We ran PBEsol on HSE06 geometries on Mg on Sn's site in rutile SnO2 (P42/mnm) (charge -1, spin 1/2, about Cs symmetry) and found that its total spin population on the Mg atoms is 0.00 electrons, its total spin population on the O atoms is 1.03 electrons and its total spin population on the Sn atoms is -0.03 electrons.

We ran r2SCAN on HSE06 geometries on Mg on Zn's site next to a vacancy of Zn in wurtzite ZnO (P63mc) (charge 0, spin 1, about C1 symmetry) and found that its total spin population on the Mg atoms is 0.00 electrons, its total spin population on the O atoms is 1.83 electrons and its total spin population on the Zn atoms is 0.17 electrons.

We ran DD-PBE0 on HSE06 geometries on interstitial O in MgO (Fm-3m) (charge +1, spin 1/2, about C2h symmetry) and found that its total spin population on the Mg atoms is -0.01 electrons and its total spin population on the O atoms is 1.01 electrons.

We ran PBEsol on HSE06 geometries on Mg on Si's site next to O on N's site in beta-Si3N4 (P63/m) (charge +1, spin 1, on the N site with 3 Si at a mean 1.74 Å, about C1 symmetry) and found that its total spin population on the Mg atoms is 0.00 electrons, its total spin population on the N atoms is 1.99 electrons, its total spin population on the O atoms is 0.00 electrons and its total spin population on the Si atoms is 0.01 electrons.

We ran DFT-HSE06 on a Mg$_{Ti}$ center in tetragonal TiSrO$_{3}$ (#140) (defect charge -1, electron spin 1/2, point symmetry ~C1) (remark: this charge is never the stable one; some of the distortion may be the host's own) and found that its total spin population on the Mg atoms is 0.00 electrons, its total spin population on the O atoms is 1.07 electrons, its total spin population on the Sr atoms is -0.01 electrons and its total spin population on the Ti atoms is -0.06 electrons.